Computed values

The (11-20) surface of WRuNiSi3 (R3m) (7.8 Å film) was studied in r2SCAN+rVV10 (remark: doubtful: it includes the strain energy of another functional's geometry), where its surface energy equals 2.09 J/m2. monoclinic TiNi (P21/m) was studied in HSE, where its density of states within about 0.2 eV of the Fermi level equals 0.279 states/eV per atom and its mean Fermi velocity equals 4.110 10⁵ m/s. Within vdW-DF-cx, an orthorhombic InBa2(100) slab (Pnma) (11.7 Å slab) is found to have a density of states within about 0.2 eV of the Fermi level of 0.824 states/eV per atom. Within SOGGA, a neutral Te vacancy (site 2 of 3) in Pt5S4Se3Te3 (P3m1) (45-atom cell, from the pure elements) (remark: doubtful: it includes the strain energy of another functional's geometry) is found to have a defect formation energy of 1.88 eV. Within r²SCAN, monoclinic Y4N2Te3 (C2/m) is found to have a mean electron mass of 0.56 m_e. Within N12, neutral N in an interstitial position in cubic La3Sb (Pm-3m) (32-atom host supercell, Sb-rich regime) (remark: doubtful: it includes the strain energy of another functional's geometry) is found to have a defect formation energy of -2.08 eV. Within HSE, an orthorhombic CuPt(110) slab (Pmc21) (7.9 Å slab) is found to have a density of states within about 0.2 eV of the Fermi level of 0.477 states/eV per atom. A (101) film of RhAu4 (about 10 Å thick ({531} on the underlying cubic axes), with Cu for the outermost Au) was studied in GGA-PBEsol, where its mean distance to the nearest neighbour equals 2.640 Å, its height between the outermost atoms equals 8.751 Å and its distance from a replaced site to the nearest atom of the rest of the film equals 2.518 Å.